We ran r2SCAN molecular dynamics on the recoil ejection of Si(NH2)2 from the surface of amorphous Si3N4 bearing NH2 and NH, reconstructed and then loaded with 1.7 HF per square nanometre (center-of-mass impulse on Si(NH2)2 along the outward normal, with its Si atom 1.98 Å below the highest atom and 2 Si-N bonds to the substrate, cell area 1.16 nm², T = 0 K) (remark: not checked against measurements; a learned potential made the glass) and found that its outward kinetic energy left to the Si(NH2)2 once it has escaped (estimated after a recoil of 13.83 eV) is 0.47 eV and its outward kinetic energy left to the Si(NH2)2 once it has escaped (estimated after a recoil of 15.82 eV) is 3.45 eV.